Computed values

When the reaction N2H4 → NH2* + NH2* (dissociative adsorption) on Ru(0001) surface, no adsorbates or surface termination groups (1.01 nm² cell) is calculated with r2SCAN+rVV10 (remark: this method missed its lab check on barriers), the E_a from the adsorbed state is 0.40 eV, the ΔE‡ measured from the infinitely separated reactants is -1.49 eV and the reverse barrier height E_b,rev is 2.11 eV.
When the reaction SiH2Br2(g) → SiH2Br* + Br* (dissociative adsorption; the two halves go to the two atoms of one dimer) at whichever two nearby dimer atoms give the lowest path (bare Si and bare Si) on clean Si(001) 2×1 (2.36 nm² cell) is calculated with HSE06-D3(BJ)//r2SCAN+rVV10 (remark: r2SCAN+rVV10 missed its lab check on barriers), the E_a from the adsorbed state is 0.03 eV, the ΔE‡ measured from the infinitely separated reactants is -0.73 eV and the reverse barrier height E_b,rev is 2.06 eV.
We ran r2SCAN+rVV10 on the reaction SiH3(NSi2H6) → SiH2(NSi2H6)* + H* on bare (110) face of tungsten (1.13 nm² cell) (remark: this method missed its lab check on barriers) and found that its activation barrier relative to the adsorbed state is 0.00 eV and its transition-state level, with the zero of energy at the separated reactants is -6.92 eV.
We ran RPBE//r2SCAN+rVV10 on the reaction Ga(C2H5)3(g) → Ga(C2H5)2* + C2H5* (dissociative adsorption; Ga(C2H5)2 goes to the P atom and C2H5 to the In atom) at the two atoms of one dimer (bare In and bare P) on bare InP(001)(2×4) mixed-dimer surface (2.77 nm² cell) (remark: r2SCAN+rVV10 missed its lab check on barriers; a lower path may exist) and found that its E_a from the adsorbed state is 0.26 eV, its ΔE‡ measured from the infinitely separated reactants is 0.27 eV and its reverse barrier height E_b,rev is 0.72 eV.
When the reaction ZnEt2 → ZnEt* + Et* (ZnEt2 = diethylzinc) on amorphous Al2O3 with 7.2 OH per nm² (1.11 nm² cell) is calculated with HSE06-D3(BJ)//r2SCAN+rVV10 (remark: r2SCAN+rVV10 missed its lab check on barriers; a higher saddle may lie on the way; a lower path may exist; one patch of a glass that a learned potential made; other bonds change too; the slab has a lower form), the activation barrier relative to the adsorbed state is 1.20 eV and the transition-state level, with the zero of energy at the separated reactants is 0.05 eV.
When the reaction HfCl4 → HfCl3* + Cl* (dissociative adsorption) on bare bixbyite In2O3(111) (1.78 nm² cell) is calculated with r2SCAN+rVV10 (remark: this method missed its lab check on barriers; a lower path may exist; other bonds change too), the activation energy from the start of the reaction path is 0.24 eV, the ΔE‡ measured from the infinitely separated reactants is -2.61 eV and the reverse barrier height E_b,rev is 0.21 eV.
When the reaction EtOH → OEt* + H* (by O-H scission, opening one of the surface's Si-N bonds; EtOH = ethanol) on β-Si3N4(0001) with 6.0 × 10¹⁴ cm⁻² OH and 6.0 × 10¹⁴ cm⁻² NH (1.50 nm² cell) is calculated with r2SCAN+rVV10 (remark: this method missed its lab check on barriers; the slab has a lower form), the activation barrier relative to the adsorbed state is 2.33 eV and the transition-state level, with the zero of energy at the separated reactants is 1.54 eV.
When the reaction C4H11OSi* + H2 → SiMe3(OMe) + H* at a full inhibitor layer of methoxytrimethylsilane (bound by SiMe3(OMe) → SiC4H11O* + ½ H2; 2.6 per nm²) on bare (110) face of molybdenum (1.54 nm² cell) is calculated with rev-vdW-DF2//r2SCAN+rVV10 (remark: r2SCAN+rVV10 missed its lab check on layers' densities and losses; a barrierless path may exist; a higher saddle may lie on the way; a lower path may exist; the adsorbed molecule has a nearly broken bond; the saddle covers only part of the step), the activation barrier relative to the adsorbed state is 0.56 eV.
We ran rev-vdW-DF2//r2SCAN+rVV10 on the etch step (*Ge)(*GeH)2GeH + MeOH(g) → (*Ge)(*GeH)2Ge(OCH3) + H2(g) (MeOH replacing H) on H-terminated Ge(110) (one H per surface Ge atom) (1.36 nm² cell) (remark: r2SCAN+rVV10 missed its lab check on barriers) and found that its E_a (from the adsorbed state) is 1.59 eV, its transition-state energy minus the sum of the isolated reactant energies is 1.37 eV, its reverse barrier from the adsorbed products is 1.64 eV and its maximum energy increase from any state to any later state along the reaction path, counting desorption is 1.59 eV.
When the reaction O-H* + HfCp(NMe2)3 → O-Hf(C5H5)(NMe2)2* + HNMe2 (HfCp(NMe2)3 = (cyclopentadienyl)tris(dimethylamido)hafnium) on amorphous HfO2 with 6.7 OH per nm² (1.19 nm² cell) is calculated with optB88-vdW//r2SCAN+rVV10 (remark: r2SCAN+rVV10 missed its lab check on barriers; a lower path may exist; includes a rearrangement of the surface; one patch of a glass that a learned potential made), the activation barrier relative to the adsorbed state is 0.02 eV.
When the reaction O-H* + O-Zr(C5H5)(NMe2)2* → (O)2Zr(C5H5)(NMe2)* + HNMe2 (later ligand exchange; following O-H* + ZrCp(NMe2)3 → O-Zr(C5H5)(NMe2)2* + HNMe2; the grafted Zr is bonded to two O of the surface) on hydroxylated (-111) surface of monoclinic ZrO2, bearing 4.5 bridging OH groups per square nanometre (1.33 nm² cell) is calculated with ωB97M-V//r2SCAN+rVV10 (remark: r2SCAN+rVV10 missed its lab check on barriers; a higher saddle may lie on the way; may be largely strain), the barrier height is 0.95 eV and the reverse barrier from the adsorbed products is 0.80 eV.
We ran HSE06-D3(BJ)//r2SCAN+rVV10 on the reaction CH3* + H* → CH4(g) (recombinative desorption) at neighbouring atoms of two dimers in one row (Ge-CH3 and Ge-H) on otherwise H-passivated Si(001)-2×1 surface (2.36 nm² cell) (remark: r2SCAN+rVV10 missed its lab check on barriers; a state with two lone dangling bonds may have a lower, spin-polarized form) and found that its activation energy from the start of the reaction path is 2.60 eV and its reverse barrier from the adsorbed products is 1.36 eV.
We ran ωB97M-V//r2SCAN+rVV10 on the etch step (*O)SiF3 + HF(g) + HF(g) → *OH + HF(g) + SiF4(g) (HF breaking the last Si-O back bond, with a second HF as the proton's relay; once the site has reacted with 2 HF) on a-SiO2 surface, OH coverage 4.1 nm⁻² (at a site where one Si atom starts bonded to F at 1.56, F at 1.57, F at 1.57, O at 1.60 Å, 1.45 nm² cell) (remark: r2SCAN+rVV10 missed its lab check on barriers; a higher saddle may lie on the way; one patch of a glass that a learned potential made; one site of one small amorphous model; the surface is metastable, as it has a lower form) and found that its E_a from the adsorbed state is 1.03 eV, its relative energy of the transition state, with the separated reactants as zero is 0.10 eV and its reverse barrier from the adsorbed products is 0.85 eV.
When the ligand transfer F* + AlCl(CH3)2 → CH3* + AlFCl(CH3), which hands CH3 to the added Al atom (originally bonded to 5 F; already with 2 CH3 in place of as many F) on AlF3/α-AlF3(01-12) with one AlF3 unit added (1.92 nm² cell) is calculated with rev-vdW-DF2//r2SCAN+rVV10 (remark: r2SCAN+rVV10 missed its lab check on barriers; a higher saddle may lie on the way), the E_a from the adsorbed state is 1.80 eV and the relative energy of the transition state, with the separated reactants as zero is -0.16 eV.
When the reaction Cl* + H* → HCl(g) (recombinative desorption) at neighbouring atoms of two dimers in one row (Ge-Cl and Ge-H) on otherwise clean Si0.75Ge0.25(001)-2×1 with its in-plane lattice constant fixed to that of Si (strain −1.0%) (2.36 nm² cell) is calculated with r2SCAN+rVV10 (remark: this method missed its lab check on barriers; one random arrangement of the alloy; the saddle may be that of another motion), the barrier height is 1.41 eV, the reverse barrier from the adsorbed products is 0.10 eV and the energetic span δE, max(E_j − E_i) with state j after state i, desorption included is 1.74 eV.
When the reaction C4H9S* → C4H8 + S* + H* at a full inhibitor layer of butanethiol (bound by BuSH + OH* → C4H9S* + H2O; 4.1 per nm²) on amorphous WO3 with 4.1 OH per nm² (a model of tungsten's native oxide) (1.46 nm² cell) is calculated with r2SCAN+rVV10 (remark: this method missed its lab check on layers' densities and losses; one patch of a glass that a learned potential made), the activation energy E_a is 1.79 eV, the reaction energy excluding product desorption is 0.95 eV, the reaction energy to the separated products is 1.48 eV and the desorption energy of the gaseous by-product is 0.53 eV.
We ran rev-vdW-DF2//r2SCAN+rVV10 on the reaction [C4H10O3P]* + Ru(PhEt)(Et-chd) → [C4H10O3P]Ru(PhEt)* + Et-chd (Ru(PhEt)(Et-chd) = (1-ethyl-1,4-cyclohexadiene)(ethylbenzene)ruthenium) at a full inhibitor layer of butylphosphonic acid (bound by BuPO3H2 → PC4H10O3* + ½ H2; 5.6 per nm²) on TiN (100), bare (1.78 nm² cell) (remark: not checked against measurements; from a constrained structure, not a true saddle; its electronic state is in doubt) and found that its activation barrier relative to the adsorbed state is 9.18 eV.
We ran ωB97M-V//r2SCAN+rVV10 on the reaction N-H* + hexyne → N-(hexyne·H)* (hexyne = 3-hexyne) on AlN(0001), with NH2 on three in four of the top Al atoms and NH3 on the rest (1.00 nm² cell) (remark: r2SCAN+rVV10 missed its lab check on barriers; a higher saddle may lie on the way; a lower path may exist; the polar slab has an unscreened field) and found that its activation barrier relative to the adsorbed state is 2.23 eV and its transition-state level, with the zero of energy at the separated reactants is 1.63 eV.
We ran RPBE//r2SCAN+rVV10 on the reaction NH2* → NH* + H* (decomposition of an adsorbed fragment; the group's H moves to a surface N atom that is three or more bonds from its site, and its N atom bonds to a surface Ga atom that is two bonds from its site) at two bonded surface atoms (Ga-NH2 and N-H) on otherwise unpassivated GaN(10-10) surface (1.32 nm² cell) (remark: r2SCAN+rVV10 missed its lab check on barriers) and found that its activation barrier from an intermediate is 1.52 eV and its reverse barrier height E_b,rev is 1.15 eV.
When the reaction hexyne → C6H9* + H* (by C-H scission; hexyne = 3-hexyne) on bare (111) face of copper (0.88 nm² cell) is calculated with RPBE//r2SCAN+rVV10 (remark: r2SCAN+rVV10 missed its lab check on barriers), the activation barrier relative to the adsorbed state is 1.33 eV and the transition-state level, with the zero of energy at the separated reactants is 1.42 eV.